crystal; space group; case; theory; remark; result
decomposition of surface-bound CH3CH(CH3)OH to surface-bound CH3CH(CH2)OH and H on Mo(110) with 2.7 coadsorbed CH2CHCH2 per nm²; -; slab area 1.12 × 10⁻¹⁴ cm² per cell; harmonic transition-state theory on rev-vdW-DF2; "this method missed its lab check on clean surfaces' barriers; any barrier to entering the layer is left out; may be too fast, as any rise to the separated fragments isn't counted"; log10(sr) at 300 °C, with sr the reactive sticking coefficient without blocking by the layer -6.4
reaction AlCl3* → AlCl2* + Cl* on Al-terminated γ-TiAl(110) precovered with 6.6 I per nm²; -; slab area 1.37 × 10⁻¹⁴ cm² per cell; harmonic transition-state theory on RPBE//rev-vdW-DF2; "the surface itself rearranges; the barrier may be far too high, as the path may not begin at the reactant's lowest pose; may include a further rebuilding of the surface; may be too fast, as any rise to the separated fragments isn't counted"; "log10 k_fwd (s⁻¹) at 200 °C -0.5; log10 k_fwd (s⁻¹) at 300 °C 1.6; log10 k_fwd (s⁻¹) at 400 °C 3.1"
a 4-atom Zn cluster on bare tetragonal W2N(001), of the β-Mo2N type; -; lowest form found, unreacted with the surface; RPBE; "the same calculation in r2SCAN+rVV10 missed its lab check; the surface is metastable, as it has a lower form"; "energy released per atom when isolated adatoms aggregate into the cluster (positive if exothermic) 0.04 eV; E_detach (one atom to an isolated adatom) 0.29 eV; E_f/atom, referenced to the bulk metal -0.38 eV; per-atom atomisation energy of the adsorbed cluster into gas-phase atoms, leaving the clean slab 1.12 eV; fragmentation energy, N → 2 + 2 atoms, both fragments adsorbed 1.04 eV"
clean GaP(110) surface; -; "etch step *PH2 + *PH → *P + PH3(g) (PH3 forming from PH2 and a neighbouring PH; once the site has reacted with 3 HF), simulation box with 1.25 nm² in-plane area"; HSE06-D3(BJ)//r2SCAN+rVV10; "not checked against measurements; other bonds change too; the initial surface may have a lower form"; reaction energy (to the separated products, at the best site found) 1.57 eV
wurtzite GaN; -; palladium atom occupying a gallium lattice site (Pd_Ga), 1×10^20 uncharged defects per cm³, each with 3 unpaired electrons, mean over directions; PBEsol (partly with r2SCAN force constants) + T-matrix and Boltzmann transport; "the same calculation in r2SCAN missed its lab check; leaves out scattering by the defect's spin or reorientation"; "lattice thermal conductivity at 300 K with a boundary scattering length of 20 nm 16.3 W m⁻¹ K⁻¹; lattice thermal conductivity at 300 K with a boundary scattering length of 100 nm 35.3 W m⁻¹ K⁻¹; lattice thermal conductivity at 300 K with a boundary scattering length of 1000 nm 65.4 W m⁻¹ K⁻¹"
amorphous In-Ga-Zn oxide (In:Ga:Zn = 5:1:3); -; "Zn atom (neighbours O at 1.98, 2.00, 2.06 and 2.35 Å; H at 1.68 Å; nearest metal Zn at 2.65 Å; 1.68 Å from the defect) at interstitial H (charge -1; as H on metal; nearest metals Zn at 1.7 Å, In at 1.9 Å, Zn at 2.6 Å, In at 3.2 Å and In at 3.3 Å)"; HSE06 on r2SCAN geometries; "such values missed their lab check; a learned potential made the glass; usually not the lowest form at this charge; includes a lasting rearrangement of the glass"; "C_Q (e²qQ/h) of ⁶⁷Zn 17.6 MHz; EFG asymmetry parameter η 0.71"
fcc Ni; -; V_Ni-mediated Ga_Ni diffusion, path: the lowest for long-range travel; RPBE; this method missed its lab check; "volume of migration, defined as +∂Em/∂p 1.9 Å³; slope of migration energy vs. tensile biaxial strain in the (111) plane -30 meV/%; min. dE_m/dε over orientations (uniaxial stress ∥ [100], tensile ε > 0) -77 meV/%; upper limit over orientations of the slope of hopping barrier versus tensile strain, uniaxial loading along [100] 35 meV/%"
MgSe2Zn; P-4m2; tin atom occupying a magnesium lattice site (Sn_Mg), atomically ordered alloy; r2SCAN+rVV10; -; "Bader charge of the Sn atom in charge state +2 1.32 e; Bader charge of the Sn atom in charge state +1 1.07 e; Bader charge of the Sn atom in charge state 0 0.89 e"
InAs (space group F-43m) doped with 2.8×10²⁰ cm⁻³ Ca occupying 1.56% of the In sublattice; -; ordered neutral dopants, r2SCAN+rVV10 lattice parameters of the pristine host, spin-orbit coupling neglected; r2SCAN; not checked against measurements; "valence-band shift ΔEv relative to the undoped crystal, aligned at the host cores 0.013 eV; VBM spectral weight 97 %; Ca character at the top of the valence band 1.1 %; host-core-aligned shift of the conduction band minimum (CBM) with doping 0.063 eV; band-unfolding weight of the CBM state 95 %; Ca-projected weight of the conduction-band edge 0.1 %"
initially bare cubic TaN(100), then modified (N replaced by O: 5.2 per nm²); -; recoil ejection of N from the surface, N knocked outward at 0° to the surface normal, starting 2.38 Å below the highest atom, 4 N-Ta bonds to the substrate, 0.77 nm² supercell at 0 K; RPBE on r2SCAN geometries; not checked against measurements; rigid dissociation energy for loss of neutral N (no atoms relaxed) 8.09 eV
α-cristobalite SiO2(101) with 4.9 single silanols per nm²; -; "reaction Al-O-H* + SiCl4 → Al-O-SiCl3* + HCl (next cycle's ligand exchange; following O-H* + AlMe3 → O-AlMe2* + CH4 and then O-AlMe2* + H2O → O-AlMe(OH)* + CH4 and then O-AlMe(OH)* + H2O → O-Al(OH)2* + CH4; the grafted Al is bonded to one O and one OH of the surface), 1.63 nm² cell"; rev-vdW-DF2//r2SCAN+rVV10; "not checked against measurements; the starting surface has a lower form"; "reactant Ead (negative for exothermic adsorption) -0.46 eV; net energy change from isolated reactants to isolated products -0.71 eV; reaction energy ΔE from non-interacting reactants to adsorbed products, desorption not included -0.98 eV; gaseous product desorption energy 0.27 eV"
aq. reaction producing H2SO4 + Si(OH)(SiH3)2(OSiH3) from S(O)2(OH)(OOH) + SiH(SiH3)2(OSiH3); -; 1 M in pure H2O, no dissociation, no explicit solvent waters; ωB97M-V/SMD//B3LYP-D4; checked against only a few measurements; "ΔrG(25 °C) -453.3 kJ mol⁻¹; electronic reaction energy -460.2 kJ mol⁻¹"
amorphous Ga-Zn oxide (Ga:Zn = 2:1); -; "O atom (neighbours Ga at 1.83 Å (which has 4 O), Ga at 1.88 Å (4 O), Ga at 1.94 Å (3 O); 3.88 Å from the defect) at an O vacancy holding one H (charge -1; as H on metal; the missing O was bonded to 2 Ga and 2 Zn; nearest metals Ga at 1.6 Å, Ga at 2.1 Å, Zn at 2.4 Å, Zn at 3.3 Å and Zn at 3.4 Å)"; r2SCAN; "such values missed their lab check; a learned potential made the glass; metals trap two of the electrons; includes a lasting rearrangement of the glass"; "¹⁷O quadrupolar coupling constant C_Q 5.73 MHz; EFG asymmetry parameter η 0.16"
Si3H8* → SiH3SiHSiH3* + H* step on Ni-terminated δ-Ni2Si(100), indexed with b < a < c, at an Si precoverage of 13.4 nm⁻²; -; slab area 1.05 × 10⁻¹⁴ cm² per cell; RPBE//rev-vdW-DF2; it binds differently on the clean surface; ΔΔE_TS (covered − clean, each vs. gas phase) 2.77 eV
freestanding (-111)-oriented monoclinic ZrO2 (P21/c) thin film with a thickness of 6 cation layers; -; p(2×1), clean surfaces, 1 Si on Zr sites per 89 Å², dopants one cation layer below the surface; r2SCAN on r2SCAN+rVV10 geometries; the same calculation in r2SCAN+rVV10 missed its lab check; E_seg(Si) relative to a mid-film site (negative means segregation is preferred) -0.103 eV per Si
Al-terminated θ-CuAl2(001)/O-terminated α-quartz SiO2(0001) coincidence interface with S on the Cu site; -; Γ = 1/1.08 atoms/nm², 3:5 interface supercell, twisted by 15°, SiO2 lattice strained 3.5% and -0.4%; r2SCAN; "not checked against measurements; an idealized interface, with no sites tried inside the SiO2; the partner has distorted; the solute relaxes over 1 Å off that site"; segregation energy from its most stable form, off the lattice sites beside an empty Cu site, in bulk CuAl2 (negative if bound) (most stable site) -2.39 eV
splitting of Si(OSiH3)3-OSiH3 (model cluster for SiO2) at its Si–O bond by the OH⁻ anion together with the N(CH3)4⁺ cation in aqueous medium; -; explicit solvation by 3 extra waters, 1 molar etchant in preassociated form, associative channel; ωB97M-V/C-PCM//B3LYP-D4; this method missed its lab check; "Gibbs free energy of the reactant complex relative to the separated reactants at 25 °C 38.6 kJ mol⁻¹; G_rel of the 1st TS (forming Si–O bond, 25 °C, zero at separated reactants) 48.3 kJ mol⁻¹; ΔG(separated reactants → intermediate adduct) at 25 °C -9.1 kJ mol⁻¹; Gibbs free energy of TS2 (Si–O bond cleavage) relative to the separated reactants at 25 °C 18.3 kJ mol⁻¹; Gibbs free energy of the product complex relative to the separated reactants at 25 °C -22.1 kJ mol⁻¹"
rhombohedral perovskite AlLaO3; -; vanadium atom occupying an aluminum lattice site; DD-RSH-CAM; -; "closest vanadium–oxygen distance, charge state +2 1.85 angstrom; off-center distance of the V dopant, charge state +2 0.00 angstrom; closest vanadium–oxygen distance, charge state +1 1.86 angstrom; off-center distance of the V dopant, charge state +1 0.00 angstrom; closest vanadium–oxygen distance, charge state 0 1.97 angstrom; off-center distance of the V dopant, charge state 0 0.00 angstrom"
zinc-blende CdTe; F-43m; indium-sodium pair (In_Cd–Na_Cd), charge 0, atom: In with 4 Te at 2.78 to 2.84 Å, part of the defect; HSE06 ΔSCF on r2SCAN geometries; such values missed their lab check, which had only other elements; In 3d core-level shift with respect to In_Cd in the +1 charge state -0.29 eV
hydroxylated monoclinic ZrO2 (001) surface with 7.5 bridging OH/nm², after uptake of 1.9 HCl/nm²; -; reaction HCl(g) → HCl(surface, split or whole), periodic surface cell, 1.07 nm² in area; HSE06//r2SCAN+rVV10; not checked against measurements; "integral reaction energy at this coverage, averaged from zero coverage -1.27 eV; mean ΔE_rxn from 0.9 nm⁻² up to this coverage -1.35 eV"
the reaction HCOOH* → COOH* + H* on Ru(0001) precovered with 3.1 Me-amd per nm²; -; 1.59 nm² cell, Me-amd: N,N'-dimethylacetamidinate; RPBE//rev-vdW-DF2; -; reverse reaction barrier with respect to separately adsorbed products 1.17 eV
a-InZnO (In:Zn = 1:5); -; "O atom (neighbours Zn at 1.99 Å (which has 4 O), Zn at 2.02 Å (4 O), Zn at 2.02 Å (4 O), In at 2.21 Å (5 O); 2.44 Å from the defect) at an O vacancy (charge +2; the missing O was bonded to 2 In and 2 Zn; nearest metals Zn at 2.0 Å, In at 2.4 Å, Zn at 2.6 Å, In at 2.9 Å and Zn at 3.3 Å), 1 eV broadening applied, energy calibrant: measured ZnO peak"; r2SCAN with a full core hole; "not checked against measurements; a learned potential made the glass"; "σ_peak (O K-edge absorption, 1st of 4 peaks) 0.68 Mb; O K-edge XAS intensity at the top of peak 2 of 4 (as a cross section) 0.81 Mb; O K-edge XANES intensity at the top of peak 3 of 4 (as a cross section) 0.72 Mb; O K-edge XAS peak cross-section (peak 4 of 4) 0.44 Mb"
SiI4 adsorbed on Si-terminated HfSi(210) (axes b < c < a); -; -; detailed balance with unit sticking on rev-vdW-DF2; "this method missed its lab check on binding energies; an adsorbate has partly split; a pose with a barely broken bond is lower; some starts fell apart, so it may be short-lived"; "common logarithm of the desorption rate coefficient k_des in s⁻¹ at 200 °C -19.9; common logarithm of the desorption rate coefficient k_des in s⁻¹ at 300 °C -13.6; common logarithm of the desorption rate coefficient k_des in s⁻¹ at 400 °C -9.3"
isolated slab of 6 cation layers cleaved from bulk rutile TiO2 (P42/mnm) along the (110) plane; -; (2×1) surface supercell, unpassivated, 2 La_Ti + 1 V_O per 38 Å², dopants in the top cation layer; one-shot HSE06 on r2SCAN+rVV10 orbitals and geometries; the same calculation in r2SCAN+rVV10 missed its lab check; segregation energy relative to the film center (negative if favorable) -0.215 eV per La
near-interface H_i at the GaAs(110)/HfO2 interface; -; 1.9 Å into the GaAs from interface 2, the lower (110) face of GaAs against HfO2, bonded to 1 As + 1 Ga at charge +1, bonded to 1 Ga at charge -1; HSE06; "one site in one model; includes a wider rearrangement of the stack; not converged with the cell's size; its depth differs with its charge; this method missed its lab check; includes rebonding"; configuration coordinate displacement ΔQ for the +1/-1 transition 19.3 amu^½ Å
reaction H2* → 2 H* on Al/Ir-terminated IrAl(110) precovered with 8.8 Cl per nm²; -; slab area 1.02 × 10⁻¹⁴ cm² per cell; optB88-vdW//rev-vdW-DF2; "the same calculation in rev-vdW-DF2 missed its lab check on clean surfaces' barriers; the surface itself rearranges; the barrier may be too low, as DFT didn't follow the whole path"; reverse reaction barrier with respect to separately adsorbed products 1.92 eV
decomposition of surface-bound HCHO to surface-bound CH2 and O on Ir(111) with 2.9 coadsorbed PF3 per nm²; -; slab area 1.03 × 10⁻¹⁴ cm² per cell; harmonic transition-state theory on optB88-vdW//rev-vdW-DF2; the same calculation in rev-vdW-DF2 missed its lab check on clean surfaces' barriers; "log10 k_fwd (s⁻¹) at 200 °C 3.2; log10 k_fwd (s⁻¹) at 300 °C 5.0; log10 k_fwd (s⁻¹) at 400 °C 6.2"
arsenic-doped silicon cluster model SiF3–AsH2 undergoing Si–As bond cleavage by OH⁻ (aq); -; 1 M etchant, 3 more waters treated explicitly, associative channel; DLPNO-CCSD(T)/CBS//B3LYP-D4 plus ωB97M-V/SMD solvation; this method missed its lab check; "Gibbs free energy of the reactant complex relative to the separated reactants at 25 °C 36.7 kJ mol⁻¹; ΔG of the first intermediate (adduct) vs. separated reactants at 25 °C -61.8 kJ mol⁻¹; Gibbs free energy of TS2 (Si–As bond cleavage) relative to the separated reactants at 25 °C -21.5 kJ mol⁻¹; free energy of intermediate 2, with the bond cleaved and a new group on the centre, relative to the isolated reactants at 25 °C -35.5 kJ mol⁻¹; free-energy change for forming the third intermediate (cleaved bond, new group at the reaction centre) from the separated reactants at 25 °C -19.8 kJ mol⁻¹; Gibbs free energy of the product complex relative to the separated reactants at 25 °C -144.5 kJ mol⁻¹"
Zn2SiO4 (amorphous); -; reaction Si-O + NH3 → Si-NH2 + H-O of one molecule with one Si-O bond, for cleavage of one 1.65 Å bond chosen for its low final-state energy, with attack on Si bound to 4 O and the leaving O bridging 1 Si and 2 Zn at 119° and 123° to the cleaved bond; rev-vdW-DF2 on r2SCAN+rVV10 geometries; "barely checked against measurements; a learned potential made the glass; other bonds change too; probably about 0.2 eV too low, to judge by coupled cluster on molecules; the search is unsure in glasses with a metal; includes the molecule's move from another atom, where it may react more easily"; barrier height from the molecule's lowest-energy configuration adjacent to the bond 0.14 eV
clean W(110); -; reaction MoO2Cl2 → MoOCl2* + O* (dissociative adsorption), slab model with a 1.13 nm² lateral cell; r2SCAN+rVV10; -; change in zero-point energy on adsorption, before reaction 0.00 eV
PtSi; Pnma; O at a vacancy of Pt near Pt on Si's site; PBEsol + defect scattering theory; "not checked against measurements; the crystal distorts easily, so it may depend on the cell; may depend on the cell's size"; "orientationally averaged specific residual resistivity (dilute limit) 53.4 μΩ cm per at.%; a-axis residual resistivity per atomic percent in the dilute limit 49.9 μΩ cm per at.%; dilute-limit defect resistivity per at.% for current along b 49.1 μΩ cm per at.%; specific residual resistivity along the c axis (dilute limit) 61.2 μΩ cm per at.%"
the reaction SiH3Cl* → SiH2Cl* + H* on Si-terminated NbSi2(10-12) precovered with 3.9 N(CH3)2 per nm²; -; 1.53 nm² cell; optB88-vdW//rev-vdW-DF2; "the same calculation in rev-vdW-DF2 missed its lab check on clean surfaces' barriers; an adsorbed state may be short-lived; the layer rearranges into a higher form than its reference, and a lower one may exist"; activation barrier relative to the adsorbed reactant 0.34 eV